monoclinic calcium aluminum ruthenium oxide (Ca₇AlRu₁₆O₄₈) in No. 8 | r2SCAN | formation energy from the elements: -1.62 eV/atom
CoSc7Br12 in R-3 | r²SCAN+rVV10 | formation energy from the elements: -1.69 eV/atom
triclinic Ag₇Cd₄MnSi₄S₁₆ in No. 1 | r²SCANh | formation energy from the elements: -0.60 eV/atom
monoclinic chromium niobium selenide (CrNb₃Se₁₀) in No. 8 | r²SCAN+rVV10 | formation energy from the elements: -0.80 eV/atom
triclinic ReSeS in No. 2 | r²SCAN+rVV10 | formation energy from the elements: -0.55 eV/atom
tetragonal Cd₅OS₄ in No. 82 | r²SCAN+rVV10 | formation energy from the elements: -0.85 eV/atom
tetragonal CuAl₂AsSe₂ in No. 119 | r2SCAN | formation energy from the elements: -0.70 eV/atom
Na2TiGeO5 in P4/nmm | r2SCAN | formation energy from the elements: -2.44 eV/atom
corundum-type In₂O₃ | r²SCAN+rVV10 | formation energy from the elements: -1.89 eV/atom [expt.: formation enthalpy = -925.92 kJ/mol (α, 298 K)]
orthorhombic Ba(BF₄)F in No. 31 | r2SCAN | formation energy from the elements: -3.65 eV/atom
monoclinic ZnAlGeAs₃ in No. 8 | r²SCAN+rVV10 | formation energy from the elements: -0.33 eV/atom
tetragonal ordered Cd₀.₈Zn₀.₂S in No. 119 | r²SCAN+rVV10 | formation energy from the elements: -0.81 eV/atom
Nd2Ti2O5Se2 in I4/mmm | r2SCAN | formation energy from the elements: -3.07 eV/atom
monoclinic yttrium nickel silicide (YNi₃Si₂) in No. 12 | r2SCAN | formation energy from the elements: -0.77 eV/atom
tetragonal In₂TeS₂ in No. 109 | r2SCAN | formation energy from the elements: -0.65 eV/atom
orthorhombic intermetallic ZrPdAl in No. 38 | r2SCAN | formation energy from the elements: -0.74 eV/atom
orthorhombic intermetallic La₃Pd₂Cu₃ in No. 63 | r²SCAN+rVV10 | formation energy from the elements: -0.45 eV/atom
orthorhombic hafnium cobalt silicide (HfCoSi) in No. 62 | r2SCAN | formation energy from the elements: -0.80 eV/atom
tetragonal intermetallic Fe₂MnAl in No. 139 | r2SCAN | formation energy from the elements: -0.10 eV/atom
monoclinic intermetallic Pd₁₃Ga₅ in No. 12 | r2SCAN | formation energy from the elements: -0.56 eV/atom
ScMgAl in P63/mmc | r2SCAN | formation energy from the elements: -0.28 eV/atom
tetragonal intermetallic LaPdIn₅ in No. 123 | r2SCAN | formation energy from the elements: -0.56 eV/atom
Te17Se12 in P1 | r²SCAN+rVV10 | formation energy from the elements: 0.11 eV/atom
CO2 in P42/mnm | r²SCAN+rVV10 | formation energy from the elements: -1.38 eV/atom
MgCd2Te2S in Cmc21 | r²SCAN+rVV10 | formation energy from the elements: -0.82 eV/atom
orthorhombic plutonium aluminum silicide (Pu₂Al₃Si₄) in No. 64 | r2SCAN | formation energy from the elements: -0.38 eV/atom
orthorhombic calcium hafnium oxide (Ca₃Hf₂O₇) in No. 36 | r2SCAN | formation energy from the elements: -3.56 eV/atom
orthorhombic lithium iron aluminum oxide (Li₂FeAlO₄) in No. 20 | r²SCAN+U | formation energy from the elements: -2.45 eV/atom
orthorhombic titanium tantalum silicide (TiTaSi) in No. 70 | r2SCAN | formation energy from the elements: -0.68 eV/atom
KCuHfS3 in Cmcm | r2SCAN | formation energy from the elements: -1.48 eV/atom
tetragonal intermetallic Th₂MgGa₂ in No. 127 | r2SCAN | formation energy from the elements: -0.53 eV/atom
RhGa15Ge4Sb8Te4 in Cm | r²SCANh | formation energy from the elements: -0.23 eV/atom